First-principles data

NaCl-type strontium sulfide (biaxially strained by +4.5% in the (111) plane, cell otherwise fixed) was studied in GW (G0W0@PBE), where its calculated smallest direct gap equals 4.594 eV. As measured, unstrained SrS (NaCl structure, Fm-3m) has a smallest direct gap of 4.83 eV (2 K, at X).